We ran transition-state theory on optB88-vdW//r²SCAN+rVV10 on HfCl4 adsorbed on a full inhibitor layer of butanal (bound by butanal → C4H7O* + ½ H2; 5.9 per nm²), less one molecule per cell, on clean Mo(110) (1.54 nm² supercell, gas pressure 10 Pa) (remark: not checked against measurements; the adsorbed precursor has a lower state, perhaps behind a barrier; with estimated vibrations) and found that its log10 of the equilibrium fractional coverage by the intact molecule, ignoring reactions (250 °C) is -8.1.
When HfI4 adsorbed on a full inhibitor layer of (dimethylamino)trimethylsilane (bound by SiMe3(NMe2) → SiC5H14N* + ½ H2; 2.0 per nm²), less one molecule per cell, on clean W(110) (1.48 nm² supercell, gas pressure 10 Pa) is calculated with transition-state theory on optB88-vdW//r²SCAN+rVV10 (remark: not checked against measurements; with estimated vibrations), the log10 of the equilibrium fractional coverage by the intact molecule, ignoring reactions (250 °C) is 0.0.
We ran transition-state theory on optB88-vdW//r²SCAN+rVV10 on tetrakis(dimethylamido)hafnium adsorbed on a full inhibitor layer of (dimethylamino)trimethylsilane (bound by SiMe3(NMe2) + H* → SiC3H9* + C2H7N; 2.0 per nm²) on β-Si₃N₄(0001) surface terminated with 6.0 OH nm⁻² and 6.0 NH nm⁻² (1.50 nm² supercell, gas pressure 10 Pa) (remark: not checked against measurements; the slab has a lower form; with estimated vibrations) and found that its log10 of the equilibrium fractional coverage by the intact molecule, ignoring reactions (250 °C) is -9.2.
We ran transition-state theory on ωB97M-V//r²SCAN+rVV10 on (benzene)(1,3-cyclohexadiene)ruthenium adsorbed on a full inhibitor layer of bis(dimethylamino)dimethylsilane (bound by SiMe2(NMe2)2 + H* → SiC4H12N* + C2H7N; 0.7 per nm²) on methylated amorphous SiO₂ with 2.8 Si-CH₃/nm² and 1.4 OH/nm² (model of SiOCH) (1.45 nm² supercell, gas pressure 10 Pa) (remark: not checked against measurements; one patch of a glass that a learned potential made; the slab may have a lower form; with estimated vibrations) and found that its log10 of the equilibrium fractional coverage by the intact molecule, ignoring reactions (250 °C) is -7.4.